reaction Pt(CH2)(CH3)(cod)* → Pt(CH3)(cod)* + CH2* on Si-terminated PtSi(011) (axes b < a < c), cod: 1,5-cyclooctadiene by rev-vdW-DF2 => Pt-C distance in the transition state (breaking bond) 3.59 Å, magnitude of the transition state's imaginary frequency (rigid slab) 90 cm-1, net Bader charge on the adsorbate in the transition state -1.60 e, zero-point correction to the forward barrier -0.06 eV